Calculated properties

| Compound | Space group | Case | Method | Result |
|---|---|---|---|---|
| B82-Zr2Al | - | - | DFT (PBEsol) | electronic density of states near the Fermi level (within about 0.4 eV) 0.919 states/eV per atom |
| PtNiSi2 | P4mm | Au_Pt center, 25% Au substitution | optB88-vdW | electronic density of states near the Fermi level (within about 0.4 eV) 0.348 states/eV per atom |
| TiMo2TaS8 | Pmm2 | neutral Va_Mo center (site 2 of 2), calculated in a cell of 24 atoms | DFT-LDA | electronic density of states near the Fermi level (within about 0.4 eV) 0.549 states/eV per atom |
| VSnSe4 | P2/m | neutral Sn_V center, calculated in a cell of 24 atoms | PBE+D3(BJ) | electronic density of states near the Fermi level (within about 0.4 eV) 0.517 states/eV per atom; near-E_F spin polarization 5.85 %; cell spin magnetic moment 0.338 μB; maximum local spin moment 1.181 μB |
| kotulskite (PdTe) | P63/mmc | - | DFT (PBE) | electronic density of states near the Fermi level (within about 0.4 eV) 0.520 states/eV per atom |
| Si4Ge3C | R3m | Sb_Si center (site 2 of 2), (111)-oriented, in-plane biaxial strain of +3%, 1 of 16 sites doped | DFT (PBE) | electronic density of states near the Fermi level (within about 0.4 eV) 0.135 states/eV per atom |
| Hf6O | P-31c | neutral O_i center, calculated in a cell of 42 atoms | r2SCAN meta-GGA | electronic density of states near the Fermi level (within about 0.4 eV) 0.504 states/eV per atom |
| Cu3Al | P21/m | - | r2SCAN meta-GGA | electronic density of states near the Fermi level (within about 0.4 eV) 0.264 states/eV per atom |
| Zr6AlSn | Pm-3 | Zn_Al center, 1 of 4 replaced | DFT (PBEsol) | electronic density of states near the Fermi level (within about 0.4 eV) 1.162 states/eV per atom |
| SrPdPt4 | P-6m2 | - | DFT (PBE) | electronic density of states near the Fermi level (within about 0.4 eV) 0.725 states/eV per atom; SrPt5–SrPd5 mixing energy (P6/mmm endmembers as reference) -29.80 meV per atom |
| ScCuSi | P31m | Ta_Sc center, 1 of 9 replaced | r²SCAN+D3(BJ)-ATM | electronic density of states near the Fermi level (within about 0.4 eV) 0.267 states/eV per atom |
| InGaPSb | P3m1 | Cd_In center, 1 of 9 replaced | PBE+D3(BJ) | electronic density of states near the Fermi level (within about 0.4 eV) 0.181 states/eV per atom |